With PBEsol ΔSCF on r2SCAN+rVV10 geometries, we obtain for a C atom (bonded to 3 H and Hf; one of 2 alike) of intact adsorbed HfCp2Me2 on bare Ru(0001) (coverage 0.99 per nm²) (remark: its lab check passed, but had no case like this; at best metastable, as a reacted form is lower; the hole is probably overscreened in this small cell; a charge-transfer final state, so the main line may lie higher) a C 1s core-level binding energy relative to EF (calibrated against one experimental peak) of 283.63 eV.
Calculations on a C atom (bonded to 2 H and 2 C; the lower in binding energy of 2 such) of intact adsorbed BuSH on dried a-SiO₂ slab with a free OH coverage of 1.4 nm⁻² and strained Si exposed at the surface (coverage 0.69 per nm²) with r2SCAN ΔSCF on r2SCAN+rVV10 geometries (remark: its lab check passed, but had no case like this; one small patch, and a learned potential made the glass; the surface is metastable, as it has a lower form) yield a C 1s binding energy (referenced to the vacuum level of the adsorbate-free surface, calibrated to one measured line) of 290.74 eV.
Calculations on a C atom (in C2F3O2; bonded to 3 F and C) of the adsorbed product of the step OH* + CF3COOH → O2CCF3* + H2O on surface-hydroxylated m-ZrO₂(-111) (4.5 OH_br/nm²) (coverage 0.75 per nm²) with r2SCAN ΔSCF on r2SCAN+rVV10 geometries (remark: its lab check passed, but had no case like this; the product may have lower forms) yield a C 1s binding energy (referenced to the vacuum level of the adsorbate-free surface, calibrated to one measured line) of 297.31 eV.
Calculations on a C atom (bonded to 3 H and In; one of 2 alike) of intact adsorbed InMe3 on hydroxylated monoclinic HfO2(-111), with 2.3 terminal OH and 2.3 bridging OH per nm² (coverage 0.76 per nm²) with HSE06 ΔSCF on r2SCAN+rVV10 geometries (remark: its lab check passed, but had no case like this) yield a C 1s binding energy (referenced to the vacuum level of the adsorbate-free surface, calibrated to one measured line) of 288.76 eV.
With RPBE ΔSCF on r2SCAN+rVV10 geometries, we obtain for a C atom (bonded to 2 H and 2 C; one of 2 alike) of intact adsorbed (benzene)(1,3-cyclohexadiene)ruthenium on bare RuAl(110) (coverage 1.00 per nm²) (remark: its lab check passed, but had no case like this; partly dissociated, with a bond stretched by over 18%; at best metastable, as a reacted form is lower; the hole is probably overscreened in this small cell; a charge-transfer final state, so the main line may lie higher) a C 1s core-level binding energy relative to EF (calibrated against one experimental peak) of 285.50 eV.
With PBEsol ΔSCF on r2SCAN+rVV10 geometries, we obtain for a C atom (in C2H5S, which has no bond to the surface; bonded to 3 H and C) of the adsorbed product of the step OH* + EtSH → SEt* + H2O on MgO(111) after surface hydroxylation, with 13.1 OH/nm² in bridging positions (coverage 1.09 per nm²) (remark: its lab check passed, but had no case like this; the product may have lower forms) a C 1s binding energy (referenced to the vacuum level of the adsorbate-free surface, calibrated to one measured line) of 288.22 eV.
With RPBE ΔSCF on r2SCAN+rVV10 geometries, we obtain for a C atom (bonded to 3 H and N; one of 4 alike) of intact adsorbed SiH2(NMe2)2 on bare Pnma-NiSi(010) (shortest cell edge along b) (coverage 0.89 per nm²) (remark: its lab check passed, but had no case like this; the thin slab distorts; the surface is metastable, as it has a lower form; the hole is probably overscreened in this small cell; a charge-transfer final state, so the main line may lie higher) a C 1s core-level binding energy relative to EF (calibrated against one experimental peak) of 286.52 eV.
Calculations on a C atom (bonded to 2 H, C and Al; one of 2 alike) of intact adsorbed AlEt3 on clean NiAl(110) (coverage 1.08 per nm²) with RPBE ΔSCF on r2SCAN+rVV10 geometries (remark: its lab check passed, but had no case like this) yield a C 1s core-level binding energy relative to EF (calibrated against one experimental peak) of 282.97 eV.
With RPBE ΔSCF on r2SCAN+rVV10 geometries, we obtain for a C atom (bonded to H, O and C, and to 2 Mo of the surface) of intact adsorbed butanal on p(2×1)-O/Mo(110) (0.5 ML, threefold hollow) (coverage 0.89 per nm²) (remark: its lab check passed, but had no case like this) a C 1s core-level binding energy relative to EF (calibrated against one experimental peak) of 284.89 eV.
Calculations on a C atom (bonded to O and 3 C) of intact adsorbed tBuOH on am-Al₂O₃ with a surface OH concentration of 7.2 per nm² (coverage 0.90 per nm²) with PBEsol ΔSCF on r2SCAN+rVV10 geometries (remark: one small patch, and a learned potential made the glass; the surface is metastable, as it has a lower form) yield a C 1s binding energy (referenced to the vacuum level of the adsorbate-free surface, calibrated to one measured line) of 292.83 eV.
Calculations on a C atom (in C3H7O; bonded to 3 H and C; one of 2 alike) of reacted acetone (turned into C3H7O (with H from the slab, on Si)) on (OH + H)/Si(100)-(2×1) (one pair per dimer, all OH on one side of the row) (coverage 0.85 per nm²) with r2SCAN ΔSCF on r2SCAN+rVV10 geometries (remark: other products may be lower) yield a C 1s binding energy (referenced to the vacuum level of the adsorbate-free surface, calibrated to one measured line) of 289.08 eV.
Calculations on a C atom (bonded to 2 N, and to 3 W of the surface) of intact adsorbed 1,3-dimethylimidazol-2-ylidene on bare W(110) (coverage 0.88 per nm²) with RPBE ΔSCF on r2SCAN+rVV10 geometries (remark: its lab check passed, but had no case like this) yield a C 1s core-level binding energy relative to EF (calibrated against one experimental peak) of 284.96 eV.
Calculations on a C atom (in C2H6N; bonded to 3 H and N; one of 2 alike) of the adsorbed product of the step SiMe2(NMe2)2 → SiMe2(NMe2)* + NMe2* on clean TiN(100) (coverage 0.86 per nm²) with RPBE ΔSCF on r2SCAN+rVV10 geometries (remark: its lab check passed, but had no case like this; the product may have lower forms; the hole is probably overscreened in this small cell) yield a C 1s core-level binding energy relative to EF (calibrated against one experimental peak) of 286.06 eV.